DFT results

Compound, System, Functional, Fraction of bulk lattice thermal conductivity retained at a grain size of 50 nm at 300 K (r2SCAN) [%]
half-Heusler LiCdSb, "temperature: 300, grain: 50", DFT (r2SCAN), 48